DFT results

When an O vacancy with added N near the interface of amorphous Al2O3 on amorphous InGaZn4O7 (2.2 Å into the amorphous InGaZn4O7 from interface 1) is calculated with TASK (remark: one site in one model; the glass itself may hold the carrier; the defect moves or rebonds away from this site; includes a wider rearrangement of the stack; the same calculation in HSE06 missed its lab check), the ε(+5/+4) − E_VBM, a-InGaZn4O7 is 0.33 eV and the ε(+4/0) − E_VBM, a-InGaZn4O7 is 0.23 eV.